We ran r2SCAN+U on ErMnO₃ in Pnma, #62 and found that its average electron effective mass is 1.60 m₀.
We ran r2SCAN on Ca₂MnAs₂ in Ibam, #72 and found that its average electron effective mass is 0.68 m₀.
We ran r2SCAN+rVV10 on CsRb₂Ge₂Br₇ in C2/m, #12 and found that its average electron effective mass is 0.27 m₀.
We ran r2SCAN+rVV10 on AgBr₂Cl in Cm, #8 and found that its average electron effective mass is 0.39 m₀.
When K₂Ti(IO₃)₆ in R3̄, #148 is calculated with r2SCAN, the average electron effective mass is 3.70 m₀.
When farringtonite-type Co₃(PO₄)₂ is calculated with r2SCAN+U, the average electron effective mass is 34.00 m₀.
When BaBeNpN₃ in P1̄, #2 is calculated with r2SCAN, the average electron effective mass is 1.00 m₀.
We ran r2SCAN on Li₃AlGeO₅ in Pna2₁, #33 and found that its average electron effective mass is 0.51 m₀.